Simulation summary

Crystal & Space group & Functional & Volume per atom [Å³ per atom] \\
\hline
rhombohedral ScInGa2O6 (scandium indium gallium oxide) & R3 & SevenNet-0 (machine-learned potential) & 11.3 \\